Simulation summary

[r2SCAN meta-GGA] trigonal BaMg₂P₂ (space group P-3m1): theoretical band gap = 1.48 eV
[DFT-LDA] Nowotny–Juza AsLiMg, P = 5 GPa: theoretical band gap = 2.08 eV